Calculated properties

crystal; symmetry; case; method; remark; surface energy γ [J m-2]
ThCo3 (01-15); R-3m, #166; -; r2SCAN meta-GGA; -; 1.61
Co7Al3 (001); P4/mmm, #123; -; r2SCAN meta-GGA; -; 2.38
Lu3Au3Bi4 (211); I-43d, #220; -; r2SCAN meta-GGA; may be polar; 0.78
Y3VO6; Cmc21; (221) surface; r2SCAN meta-GGA; -; 1.05
Ni5Ru2 (11-3); C2/c, #15; -; r2SCAN meta-GGA; -; 2.39
MgGa2SnN4 (112); I-42m, #121; -; r²SCAN+rVV10; may be polar; 2.25
Sc5N4 (10-14); R-3m, #166; -; r2SCAN meta-GGA; -; 1.83
BaY2ZnO5 (100); Pnma, #62; -; r2SCAN meta-GGA; -; 1.19
Mg2ZnS3 (100); Cmc21, #36; -; r2SCAN meta-GGA; -; 0.56
Mg2ZrCu (001); P4/nmm, #129; -; r2SCAN meta-GGA; -; 0.85
Sr6SnO8 (100); Fm-3m, #225; -; r2SCAN meta-GGA; -; 0.61
MnAu8 (110); I4/mmm, #139; -; r²SCAN+rVV10; -; 1.28
CaPd6Sb4; P-6m2; (30-31) surface; r2SCAN meta-GGA; -; 0.78
LiBiSiO4 (010); Pnma, #62; -; r2SCAN meta-GGA; -; 0.53
Zr4Ga2S (40-1); C2/m, #12; -; r2SCAN meta-GGA; -; 1.53
ScCrC2 (20-21); P63/mmc, #194; -; r2SCAN meta-GGA; -; 2.19
MgPd2Pt5 (001); I4/mmm, #139; -; r²SCAN+rVV10; -; 2.23
SrAuAs (11-24); P63/mmc, #194; -; r2SCAN meta-GGA; -; 0.70
Y5HfIr6 (100); Cmmm, #65; -; r2SCAN meta-GGA; -; 1.55
AgCoO2 (silver cobaltite); P63/mmc, #194; (20-21) facet, spin-unpolarized; r²SCAN+U; may be polar; 1.43
scheelite-type sodium yttrium double molybdate (114); I-4, #82; -; r²SCAN+rVV10; -; 0.88
Lu2TiO5; Ama2; (320) surface; r2SCAN meta-GGA; -; 1.05
BaMgTe2 (111); Pnma, #62; -; r²SCAN+rVV10; -; 0.58
Mg3HgTe4; P-43m; (100) surface; r2SCAN meta-GGA; -; 0.46
LiMg3Ga3 (010); C2/m, #12; -; r2SCAN meta-GGA; -; 0.73
Sr2InNbO6; P21/c; (11-2) surface; r2SCAN meta-GGA; perhaps lowered by a distortion; 1.26
Ag2HgSiTe2Se2 (110); C2, #5; -; r2SCAN meta-GGA; -; 0.18
Al2GeS (001); I-42d, #122; -; r2SCAN meta-GGA; -; 0.98
TbCoSi3 (110); I4mm, #107; spin-unpolarized; r2SCAN meta-GGA; -; 1.54
Y2Ni4AlSi3; P-4m2; (100) surface, no spin; DFT (PBEsol); -; 1.91
CaLaMgTaO6 (11-3); P21, #4; -; r2SCAN meta-GGA; -; 1.44
ordered Ag2Te0.5S2.5 (321); I4/m, #87; -; r²SCAN+rVV10; -; 0.59